First-principles data

At the r2SCAN level, SrC2O4·H2O in P-1, triclinic shows a NN H–O separation of 0.96 Å, a NN C–O separation of 1.25 Å and a NN Sr–O separation of 2.56 Å.